{"compound": "InGaZnO4 in a low-density amorphous state at 5.24 g/cm³", "system": "O atom (neighbours Ga at 1.84 Å (which has 4 O), Zn at 1.88 Å (3 O), In at 2.15 Å (5 O); 2.98 Å from the defect) at an O vacancy (charge +2; the missing O was bonded to 1 In, 1 Ga and 1 Zn; nearest metals In at 2.2 Å, Zn at 2.2 Å, Ga at 2.8 Å, Zn at 3.1 Å and In at 3.5 Å)", "method": "r2SCAN with a full core hole", "remark": "such values missed their lab check; a learned potential made the glass; includes a lasting rearrangement of the glass", "defect-induced shift of the same atom's O K-edge onset [eV]": 0.25, "O K-edge XANES centroid shift (same atom, with defect minus without) [eV]": 0.12}